YVCoAu [Amm2] / PBEsol / mean density of states in a window of roughly ±0.2 eV centred on E_F: 0.708 states/eV per atom / avg. Fermi velocity v_F: 2.298 10⁵ m/s
CsFe₂SiAs [I4mm, tetragonal], +1.5% biaxial strain in the (001) plane / PBEsol / mean density of states in a window of roughly ±0.2 eV centred on E_F: 0.975 states/eV per atom / spin polarization near E_F: -72.17 % / largest local magnetic moment (spin contribution): 1.308 μB / E(ε) − E(0): 1.659 meV per atom / average in-plane stress (tensile positive): 0.737 GPa
ordered Hf₀.₅Zr₀.₅Se₁.₅Te₀.₅ [P3m1, trigonal] / optB88-vdW / mean density of states in a window of roughly ±0.2 eV centred on E_F: 0.173 states/eV per atom
Ca2CdZnS4 [P4/mmm] / PW91 (remark: doubtful) / mean density of states in a window of roughly ±0.2 eV centred on E_F: 0.057 states/eV per atom